Simulation summary

single Rh atom on freestanding graphene containing a V6 pore (one missing hexagon), as adsorbed / r²SCAN+rVV10 (remark: the spin state depends on the k-mesh) / m_Hirshfeld(Rh) 1.09 μB / N↑ − N↓ 2 μB
1T-HfSe₂ monolayer, free-standing, with one top-side Se point vacancy and one Rh atom, activated state for permeation through the membrane / r²SCAN+rVV10 (remark: the spin state depends on the k-mesh) / m_Hirshfeld(Rh) 0.20 μB / N↑ − N↓ 1 μB
1T-HfS₂ monolayer, free-standing, with one top-side S point vacancy and one Rh atom, initial adsorption site, atom arriving from below / r²SCAN+rVV10 (remark: the spin state depends on the k-mesh) / m_Hirshfeld(Rh) 0.00 μB / N↑ − N↓ 1 μB
one Rh atom on free-standing monolayer 1T-TiS2 with one S vacancy in the upper face, where it lands from below / r²SCAN+rVV10 (remark: the spin state depends on the k-mesh) / m_Hirshfeld(Rh) 0.00 μB / N↑ − N↓ 0 μB